DFT results

Formula & Symmetry & System & Method & Remark & Result \\
\hline
hafnium zirconium nitride (HfZr2N3) & Immm, orthorhombic & (010) slab, 4.5-Å-thick slab & DFT (r2SCAN) & - & mean distance to the nearest neighbour 2.216 Å; distance between the film's outermost nuclei 2.364 Å; shortest distance between two atoms 2.162 Å \\
Ga4P2AsSb & R3m, rhombohedral & (11-20) slab, 6.1-Å-thick slab & DFT (r2SCAN) & - & mean distance to the nearest neighbour 2.393 Å; distance between the film's outermost nuclei 4.941 Å; shortest distance between two atoms 2.317 Å \\
Cd2HgSeTe2 & Imm2, orthorhombic & (010) slab, 6.9-Å-thick slab & DFT (PBE) & - & mean distance to the nearest neighbour 2.742 Å; distance between the film's outermost nuclei 5.074 Å; shortest distance between two atoms 2.654 Å \\
Cd3SSeTe & P3m1 & (11-20) surface, 4.3 Å film & DFT (PBEsol) & - & mean distance to the nearest neighbour 2.539 Å; distance between the film's outermost nuclei 3.070 Å; shortest distance between two atoms 2.445 Å \\
Ni-Fe compound NiFe & P-6m2, hexagonal & (11-20) slab, 6.2-Å-thick slab & DFT (PBEsol) & - & mean distance to the nearest neighbour 2.408 Å; distance between the film's outermost nuclei 4.898 Å; shortest distance between two atoms 2.395 Å \\
tantalum vanadium oxide (TaVO5) & P2_1/m, monoclinic & (010) slab, 7.4-Å-thick slab & DFT (PBEsol) & - & mean distance to the nearest neighbour 1.769 Å; distance between the film's outermost nuclei 6.274 Å; shortest distance between two atoms 1.601 Å \\
indium telluride (InTe) & Fm-3m, cubic & (001) slab, 6.3-Å-thick slab & DFT (PBE) & - & mean distance to the nearest neighbour 3.045 Å; distance between the film's outermost nuclei 3.485 Å; shortest distance between two atoms 3.045 Å \\
sodium manganese phosphide (NaMnP) & P4/nmm, tetragonal & (100) slab, 5.6-Å-thick slab & DFT (PBE) & - & mean distance to the nearest neighbour 2.510 Å; distance between the film's outermost nuclei 4.115 Å; shortest distance between two atoms 2.250 Å \\
silver oxide (Ag2O) & - & (111)-cut slab, approx. thickness 8 Å, Se instead of the outermost O & DFT-LDA & - & mean distance to the nearest neighbour 2.093 Å; height between the outermost atoms 8.236 Å; distance from a replaced site to the nearest atom of the rest of the film 2.405 Å \\
Pt2Mo-type VNi2 & - & (001) slab, 15.0-Å-thick slab & DFT (PBEsol) & - & mean distance to the nearest neighbour 2.473 Å; distance between the film's outermost nuclei 13.65 Å; shortest distance between two atoms 2.467 Å \\
Au-Cu-Sn compound AuCuSn2 & Pnnm, orthorhombic & (001) slab, 8.6-Å-thick slab & DFT (PBEsol) & - & mean distance to the nearest neighbour 2.661 Å; distance between the film's outermost nuclei 6.531 Å; shortest distance between two atoms 2.612 Å \\
marcasite FeS2 & Pnnm & (001) surface, 8.5 Å film & DFT (PBE) & doubtful & mean distance to the nearest neighbour 2.162 Å; distance between the film's outermost nuclei 6.880 Å; shortest distance between two atoms 2.092 Å \\